Simulation summary

formula	symmetry	case	functional	remark	result
4H-SiC	P63mc	interstitial Al, 4H polytype, charge +3, no free-carrier scattering, 1e20 defects/cm³	r2SCAN + T-matrix and Boltzmann transport	this method missed its lab check on dopants that give free carriers; the defect's scattering is probably a little low	κL (⊥ c, 300 K) 274 W/m·K; lattice thermal conductivity along the c axis at room temperature 243 W/m·K
gas-phase ion-pair formation e⁻ + APTES → Si(OEt)3⁻ + NH2CH2CH2CH2⁺ (rearranged) + e⁻	-	parent molecule: (3-aminopropyl)triethoxysilane	r2SCAN-D4//ωB97X-D3(BJ)	not checked against measurements	thermochemical onset at 0 K 8.38 eV